formula & symmetry & theory & remark & total-energy difference E − E_P6422 [meV/atom] \\
\hline
tetragonal CO₂ & #136 & r²SCAN & - & 801.7 \\
cubic CrSi₂ & #225 & AM05 & doubtful: it includes the strain energy of another functional's geometry & 670.9 \\
orthorhombic WSi₂ & #70 & GGA-PBEsol & doubtful: it includes the strain energy of another functional's geometry & 337.6 \\